Simulation summary

[RPBE//rev-vdW-DF2] the reaction AlI3* → AlI2* + I* on Mo(110) (remark: the barrier may be too low, as DFT didn't follow the whole path; it probably has a faster way to split; no saddle, as the path falls straight to the products; a reactant or product has no intact minimum): apparent barrier along the proposed path, referenced to the gas-phase reactant = -2.53 eV